Crystal  Symmetry  Functional  Mixing energy relative to ZnGeP₂ and ZnPbP₂ in the I4̄2d structure [meV per atom]
Zn₂PbGeP₄  I4̄  rev-vdW-DF2+U  11.52